5-layer stack of H-MoTe2 in AbA BcB CaC BcB CaC stacking, stacking order: bottom → top, anions: uppercase | DFT-LDA (remark: not checked against measurements) | in-plane lattice constant held at the single-layer value 3.465 Å | potential step ΔV (upper minus lower vacuum) -139.8 mV | P_2D (out of plane, positive upward) -1.238 pC/m
amorphous InGaO_x (In/Ga = 1/1), O atom (neighbours Ga at 1.96 Å (which has 4 O), Ga at 2.00 Å (4 O), In at 2.15 Å (5 O), In at 2.23 Å (6 O); 2.98 Å from the defect) at an O vacancy (charge +2; the missing O was bonded to 1 In and 2 Ga; nearest metals In at 2.2 Å, Ga at 2.4 Å, Ga at 2.8 Å, In at 2.9 Å and In at 3.4 Å) | r2SCAN meta-GGA (remark: not checked against measurements; a learned potential made the glass; includes a lasting rearrangement of the glass; without the cell's charged background, about 0.2 eV higher per unit of positive charge; with the core hole its sign may differ) | initial-state oxygen 1s core-electron binding energy minus its mean value in the film without defects 1.24 eV | ΔE_B(O 1s, initial state) with respect to the same site in the defect-free cell 0.96 eV
amorphous InGaO_x (In/Ga = 2/1), O atom (bonded to 2 In and 1 Ga; 2.99 Å from the defect) at interstitial H (charge -1; as a hydroxyl; nearest metals In at 2.8 Å, In at 2.8 Å, In at 3.0 Å, In at 3.0 Å and In at 3.2 Å) | LAK on r²SCAN geometries (remark: such values missed their lab check; a learned potential made the glass; metals trap two of the electrons, and in HSE06 such forms are almost never as stable as charge +1; includes a lasting rearrangement of the glass) | C_Q (e²qQ/h) of ¹⁷O 5.62 MHz
InGaZnO4 with an amorphous structure, reaction Zn-O + HBr → Zn-Br + H-O of one molecule with one Zn-O bond, product, at a typical 1.98 Å Zn–O bond, attacked Zn bonded to 4 O, leaving O to 3 Zn and 1 In at 86°, 109° and 114° to the bond | r²SCAN+rVV10 (remark: a learned potential made the glass; other bonds change too; the molecule falls apart with no barrier; the attacked bond doesn't fully break) | separation between the Zn under attack and the departing O 2.16 Å | interatomic distance from the attacked Zn center to the Br of the reacting molecule 2.43 Å | interatomic distance between the reacting molecule's Br and the migrating H 2.58 Å | distance between the leaving-group oxygen and the transferring hydrogen 1.00 Å
bond cleavage in CH3CH2OH* to yield CH2CH2OH* and H* on Ru(0001) with an acetylacetonate adlayer of 2.5 ligands nm⁻², 1.59 nm² cell, acac: acetylacetonate | RPBE//rev-vdW-DF2 | activation energy of the reverse reaction from the separately adsorbed products 0.95 eV
V_O–N complex near the a-SiO2/a-InGaZnO4 interface, 2.2 Å deep in a-InGaZnO4, measured from interface 2 | HSE06 hybrid DFT (remark: one site in one model; a metastable level; the glass itself may hold the carrier; the defect moves or rebonds away from this site; includes a wider rearrangement of the stack; an unsure charge correction; this method missed its lab check) | +3/+2 trap level above the valence band edge of amorphous InGaZnO4 2.39 eV
regular Al-O bond near the interface of Al2O3-covered Ge(001), 0.9 Å into the amorphous Al2O3 from interface 1, the upper (001) face of Ge against Al2O3, total charge 0, reaction: Al-O + H2O → Al-OH + H-O | r2SCAN meta-GGA (remark: one path at one site in one model; an end point may not be fully relaxed; more than one step, with one saddle converged; not checked against measurements) | E_TS − E(site⁰) − E(H2O, gas) 0.16 eV
SiClF2* → SiF2* + Cl* on the Mo/Si-terminated (110) surface of tetragonal MoSi2 | optB88-vdW//rev-vdW-DF2 (remark: not checked against measurements) | ΔE of reaction with adsorbates at infinite separation 0.03 eV
substitutional zinc (Zn_Hf) near the interface in an amorphous HfO2-on-InGa3Zn2O8 stack, both layers amorphous, 1.3 Å deep in the a-HfO2 layer measured from interface 2, bonded to 6 O | HSE06 hybrid DFT (remark: one site in one model; involves a charge at which the stack's own anions bond to each other; not converged with the cell's size; a broken-symmetry spin state; this method missed its lab check) | defect effective U parameter centered on charge state +1 -2.03 eV
N-decorated V_O near the interface between the (001) face of monoclinic HfO2 and amorphous SiO2, located in the monoclinic-phase HfO2, 0.8 Å off interface #2 | HSE06 hybrid DFT (remark: one site in one model) | spin-only total magnetic moment of the supercell, charge state +3 2 μB | distance from the N atom to its nearest bonded neighbor, O, in the +3 charge state 1.229 Å | intrinsic atomic orbital (IAO) partial charge of N in charge state +3 -0.08 e | Hirshfeld spin moment of the N atom carrying the most spin, charge state +3 1.13 μB
FeAl in Pm-3m, under (112)[-1-11] shear, all other stress components relaxed | r2SCAN meta-GGA (remark: a lower, probably false magnetic state was set aside; run without spin, though a magnetic state lies lower at the highest stress) | Cauchy shear stress at 1.4% shear strain 1.27 GPa | Cauchy shear stress at 3.5% shear strain 3.10 GPa | Cauchy shear stress at 7% shear strain 5.95 GPa
α-cristobalite SiO2(101) with 4.9 single silanols per nm², reaction O-SiCl3* + H2 → O-SiHCl2* + HCl (co-reactant's ligand exchange; following O-H* + SiCl4 → O-SiCl3* + HCl; the grafted Si is bonded to one O of the surface), 1.63 nm² cell | HSE06-D3(BJ)//r²SCAN+rVV10 with a ωB97M-V cluster correction (remark: r2SCAN+rVV10 missed its lab check on barriers) | E(TS) − E(adsorbed reactants) 2.39 eV | ΔE‡ relative to separated reactants 2.31 eV | ΔE‡_rev (adsorbed products → TS) 1.66 eV | overall E_a (max. rise from any state to a later state, incl. desorption) 2.39 eV
antipolar Pbca phase of HfO2 with Sc and Mo substituted on 6.25% and 3.12% of the cation sites, respectively, no applied stress, one SQS realization with cell contents Hf29Sc2MoO64 | r²SCAN+rVV10 | mean Bader charge on Sc atoms 2.14 e | mean Bader charge on Hf atoms 2.73 e | mean Bader charge on Mo atoms 2.86 e | mean Bader charge on O atoms -1.35 e
amorphous In2O3, O atom (bonded to 4 In; 3.28 Å from the defect) at an O vacancy (charge 0; the missing O was bonded to 4 In; nearest metals In at 1.8 Å, In at 1.9 Å, In at 2.2 Å, In at 2.9 Å and In at 3.5 Å) | LAK on r²SCAN geometries (remark: such values missed their lab check; a learned potential made the glass; it may ionize in a larger cell) | C_Q (e²qQ/h) of ¹⁷O 2.54 MHz
InAlP2 (P-4m2) with Ge on 3.12% of the Al sites (3.4×10²⁰ cm⁻³), ordered alloy, periodic array of neutral dopants, at the undoped r2SCAN lattice, no spin-orbit coupling | TASK on r²SCAN geometries (remark: not checked against measurements) | calculated average energy above E_v of the dopant-induced gap band in the majority-spin channel 1.86 eV | calculated energy of the in-gap impurity band bottom in the majority-spin channel with respect to the valence band edge 1.66 eV | calculated upper edge of the majority-spin impurity band in the gap, measured from the valence band maximum 1.92 eV | electron occupancy of the in-gap impurity band in the majority-spin channel 99 % | in-gap IB weight on Ge (majority spin, ↑) 30 % | weight on the first coordination shell of Ge of the majority-spin impurity band (IB) within the bandgap 46 %
amorphous InGaO_x (In/Ga = 1/5), Ga atom (with a share of the trapped electrons; neighbours O at 1.84, 1.88 and 1.91 Å; nearest metal In at 2.62 Å; 2.62 Å from the defect) at an O vacancy holding one H (charge -1; as H on metal; the missing O was bonded to 3 Ga; nearest metals Ga at 1.8 Å, Ga at 1.8 Å, Ga at 2.6 Å, Ga at 3.4 Å and Ga at 3.5 Å) | LAK ΔSCF on r²SCAN geometries (remark: not checked against measurements; a learned potential made the glass; metals trap two of the electrons, and in HSE06 such forms are almost never as stable as charge +1; includes a lasting rearrangement of the glass; without the cell's charged background, about 0.2 eV higher per unit of positive charge) | Ga 2p core-level binding energy shift relative to the Ga average in the defect-free film -0.33 eV
β-Ga2O3 in C2/m, Hf on Ga's site next to Mg on Ga's site, charge 0, on the Ga site with 6 O at 1.94 to 2.07 Å | r2SCAN meta-GGA (remark: such values missed their lab check) | initial-state O 1s core-level shift ΔE_B with respect to the perfect crystal for the atom at 3.3 Å from the defect centre -0.75 eV | initial-state O 1s BE shift vs. pristine bulk (one atom at 3.4 Å from the defect center, lower-valued of 2 distinct environments there) -0.48 eV | initial-state O 1s core-level binding energy shift relative to the pristine crystal for an atom 3.4 Å from the defect center (higher value of 2 inequivalent site types at that distance) 0.27 eV | initial-state O 1s core-level shift ΔE_B with respect to the perfect crystal for the atom at 3.5 Å from the defect centre 0.08 eV
interstitial H near the interface of SiO2 on relaxed Si0.25Ge0.75(001), 8.6 Å into the Si0.25Ge0.75 from interface 1, bonded to 1 Ge + 1 Si at charge +1, bonded to 1 Si at charge -1, Fermi level at the VBM of Si0.25Ge0.75, against H2 molecules | HSE06 hybrid DFT (remark: one site in one model; not checked against measurements) | formation energy (q = +1) 1.15 eV | formation energy (q = 0) 1.74 eV | formation energy (q = -1) 1.85 eV
pristine Cu2O(111), surface Cu atom (bonded to O and H, and to C of the adsorbate; 0.7 Å below the adsorbate-free surface's top heavy atom) beside reacted SiH2(NHtBu)2 (split into C8H21N2Si (on Cu and O) and OH (with O from the slab, with no bond to the surface)), adsorbate coverage of 0.81 per nm² | HSE06 ΔSCF on r²SCAN+rVV10 geometries (remark: its lab check passed, but had no case like this; another termination may be more stable; the surface is metastable, as it has a lower form; includes a rearrangement of the slab; its calibration, in a metal, may not carry over; other products may be lower; less sure for a transition metal in a compound) | Cu 2p3/2 binding energy (referenced to the vacuum level of the adsorbate-free surface, calibrated to one measured line) 937.82 eV
acid hydrolysis of the Si–O bond in the SiO2 cluster model Si(OSiH3)F2-OSiH3 by aqueous H3O⁺, plus 6 explicit H2O, etchant conc. 1 M, proceeding associatively | LC-ωPBE-D3(BJ)/SMD//B3LYP-D4 (remark: this method missed its lab check; probably too high, as the hydronium must stay beside the bond) | Gibbs free energy barrier at 25 °C (largest rise from the reactants or any preceding minimum) 62.7 kJ mol⁻¹ | lg(k/s⁻¹) per bond from Eyring theory at 25 °C and c(etchant) = 1 mol/L 1.8
alpha-Al2O3 in R-3c, Y on Al's site next to a vacancy of O, charge -1, spin 1/2, about C1 symmetry, nucleus: O with 4 Al at 1.84 to 2.07 Å, 3.19 Å from the atom with the most spin | HSE06 hybrid DFT | smallest-magnitude principal value of the ¹⁷O hyperfine tensor -45.3 MHz | ¹⁷O A-tensor eigenvalue of intermediate magnitude -45.4 MHz | ¹⁷O principal hyperfine coupling constant (largest in magnitude) -63.4 MHz | core-polarization contribution to the ¹⁷O isotropic hyperfine coupling constant 4.08 MHz
dissociation of AlCl3* into AlCl2* and Cl* on the Al-terminated θ-CuAl2(001) surface precovered with 6.8 I atoms/nm², A = 1.46 nm² | harmonic transition-state theory on RPBE//rev-vdW-DF2 (remark: the saddle has no imaginary mode on a rigid slab; the surface itself rearranges; the layer rearranges into a higher form than its reference, and a lower one may exist; any barrier to entering the layer is left out; may be too fast, as any rise to the separated fragments isn't counted) | common logarithm of the reaction probability per surface collision from the gas phase at 300 °C, layer blocking not included -21.3
wurtzite AlN co-doped with Mg (8.33% of cation sites) and Zr (8.33% of cation sites), (0001) film with ε_xx = ε_yy = 0% in the film plane, one Al40Mg4Zr4N48 SQS supercell, all dipoles reversed together via the layered hexagonal structure | DFT (PBEsol) (remark: the same calculation in r2SCAN+rVV10 missed its lab check; real films switch at far lower fields) | forward-switching intrinsic E_c, from the steepest gradient of the energy–polarization path 26.4 MV/cm | intrinsic coercive field for backward switching, from the steepest slope of the energy path 25.7 MV/cm
Pd2Si in P-62m, Fe2P-type structure, in shear on (01-10) along [0001], other stresses relaxed | r2SCAN meta-GGA | relative change in shear-plane spacing at 1.4% shear strain 0.0 % | relative change in shear-plane spacing at 3.5% shear strain 0.2 % | relative change in shear-plane spacing at 7% shear strain 0.8 %
amorphous In-Ga-Zn-O (In:Ga:Zn = 2:1:2), O atom (bonded to 2 In and 1 Zn; 2.85 Å from the defect) at an O vacancy with one H 2.2 Å away (charge -1; as H on metal; the missing O was bonded to 2 In and 1 Zn; the metals nearest to the vacant site are Zn at 1.7 Å, In at 2.0 Å, In at 2.4 Å, Zn at 2.9 Å and Ga at 3.5 Å) | r2SCAN meta-GGA (remark: not checked against measurements; a learned potential made the glass; metals trap two of the electrons, and in HSE06 such forms are almost never as stable as charge +1; without the cell's charged background, about 0.2 eV higher per unit of positive charge; with the core hole its sign may differ) | initial-state oxygen 1s core-electron binding energy minus its mean value in the film without defects -0.22 eV | ΔE_B(O 1s, initial state) with respect to the same site in the defect-free cell 0.49 eV
bare Ag(111), ordered monolayer of the thiol C11H22S (R-SH → RS* + ½ H2, R = undec-10-enyl), 3.97 molecules per nm², 2 per cell | rev-vdW-DF2 (remark: this kind of calculation missed its lab check; without the metal adatoms that real thiolates bind; such tilts were far too large) | average tail tilt angle from the surface normal 46 °
bare Pd(111), C atom (bonded to 3 F and C; one of 2 alike) of intact adsorbed hexafluoroacetylacetone (enol), coverage 0.95 per nm² | PBEsol ΔSCF on r²SCAN+rVV10 geometries (remark: not checked against measurements) | core-level C 1s binding-energy shift (relative to C bonded to 3 F and C in gaseous Hhfac, a mean over 2 such atoms, after adding the adsorbate-free surface's work function) -2.40 eV
rutile GeO2 (P42/mnm) doped with Ti on 6.25% of the Ge sites (2.2×10²¹ cm⁻³), periodically repeated neutral dopants, lattice constants fixed at the undoped r2SCAN values | r2SCAN meta-GGA (remark: not checked against measurements) | average relative lattice constant change expected on relaxing the supercell 0.273 % | eigenstrain along the c axis 0.249 % | in-plane lattice strain (⊥ c) on relaxing the cell 0.285 % | linear lattice dilation per unit dopant density 1.22 Å3 | calculated ΔE_g from dopant-induced strain only -0.110 eV
the reaction Hf(N(CH3)2)3N* + H* → Hf(N(CH3)2)2N* + HN(CH3)2* on Hf/N-terminated HfN(100) | optB88-vdW//rev-vdW-DF2 (remark: this method puts whole depositions too far uphill) | ΔE of reaction with adsorbates at infinite separation 0.79 eV
HfZrO4 in Pc, Mg_{Hf}-Ta_{Hf} pair, polar orthorhombic phase, Hf and Zr in alternate (001) planes, charge -2, spin 1/2, about C1 symmetry, nucleus: Zr with 7 O at 2.04 to 2.27 Å, 3.41 Å from the atom with the most spin | HSE06 hybrid DFT (remark: hardly checked against measurements for such a metal; the isotropic part is numerically unsure by about 3 MHz; the isotropic part lacks core polarization) | ⁹¹Zr principal hyperfine coupling constant of smallest magnitude -8.04 MHz | intermediate-magnitude principal value of the ⁹¹Zr hyperfine tensor -8.86 MHz | ⁹¹Zr principal hyperfine coupling constant of largest magnitude -10.1 MHz
amorphous Si2N2O surface with 1.7 NH2/nm², 3.4 OH/nm² and 3.4 NH/nm², etch step (*NH)2(*O)SiF + H2O(g) → (*NH)2SiF(OH) + *OH (H2O breaking the Si-O back bond), Si center with initial d(Si–F) = 1.59 Å, d(Si–O) = 1.64 Å and d(Si–N) = 1.69, 1.71 Å, breaking the 1.64 Å bond, cell area 1.18 nm² | RPBE//r²SCAN+rVV10 (remark: r2SCAN+rVV10 missed its lab check on barriers; a lower path may exist; its edge-sharing tetrahedra may be unusually reactive; one patch of a glass that a learned potential made; one site of one small amorphous model; the surface is metastable, as it has a lower form) | E(TS) − E(adsorbed reactants) 1.92 eV | E(TS) − E(separated reactants) 1.87 eV | activation energy of the reverse reaction 2.02 eV
protonolysis reaction AlH2(C2H5)(g) + H2(g) → AlH3(g) + C2H6(g) | transition-state theory with Eckart tunneling on CCSD(T)//ωB97X-D3(BJ) (remark: the same calculation in ωB97M-V missed its lab check on rates) | decadic logarithm of the reaction rate constant in cm³ per molecule per second at 100 °C in the high-pressure limit -26.9 | decadic logarithm of the reaction rate constant in cm³ per molecule per second at 200 °C in the high-pressure limit -23.9 | decadic logarithm of the reaction rate constant in cm³ per molecule per second at 300 °C in the high-pressure limit -21.9 | decadic logarithm of the reaction rate constant in cm³ per molecule per second at 400 °C in the high-pressure limit -20.5